DFT results

WZ Ga0.67Sc0.33N(0001) between W-terminated WN(0001) plates with no voltage across them, 8 cation planes thick, ordered alloy with zigzag chains of the rarer cation, NiAs-type WN strained to fit the film, single domain, planes counted from the interface that the polarization points away from by r2SCAN+rVV10 (remark: not checked against measurements; an interface reacted) => electronic density of states D(E_F) in cation layer 7 0.014 per eV per cation, electronic density of states D(E_F) in cation layer 8 0.083 per eV per cation
shorted MIM capacitor with a wurtzite Al0.67Sc0.33N(0001) dielectric and Mo(110) electrodes, 8 cation planes thick, ordered alloy with zigzag chains of the rarer cation, bcc Mo strained to fit the film, single domain, with Ti in place of the metal of the electrode's first plane at its top interface, polarized away from the top interface, planes counted from the interface that the polarization points away from by r2SCAN+rVV10 (remark: not checked against measurements) => electronic density of states D(E_F) in cation layer 7 0.011 per eV per cation, electronic density of states D(E_F) in cation layer 8 0.054 per eV per cation
orthorhombic (Pca2_1) Hf0.5Zr0.5O2(001) ferroelectric capacitor with Ag(111) electrodes at zero bias, 8 cation planes thick, ordered alloy, fcc Ag strained to fit the film, abrupt single-domain model, polarization counted from cubic fluorite, polarized from bottom to top, with one O moved from the film's outermost layer into the electrode at the bottom interface, one per 79 Å², neutral cell, planes counted from the interface that the polarization points away from by r2SCAN+rVV10 (remark: not checked against measurements) => electronic density of states D(E_F) in cation layer 7 0.0048 per eV per cation, electronic density of states D(E_F) in cation layer 8 0.094 per eV per cation
wurtzite AlN(0001) film sandwiched between O-terminated RuO2(101) electrodes under short-circuit conditions, 8 cation planes thick, rutile RuO2 strained to fit the film, single domain, polarized from bottom to top, with one N vacancy in the outermost layer at the top interface, one per 50 Å², neutral cell, planes counted from the interface that the polarization points away from by r2SCAN+rVV10 (remark: not checked against measurements; an electrode reconstructed) => electronic density of states D(E_F) in cation layer 7 0.0030 per eV per cation, electronic density of states D(E_F) in cation layer 8 0.016 per eV per cation